Computed values

Crystal & Space group & Functional & Remark & m_h* (harmonic average over directions) [m0] \\
\hline
Ga2S5 (gallium sulfide) & I4/m & DFT (PBEsol) & doubtful & 0.754 \\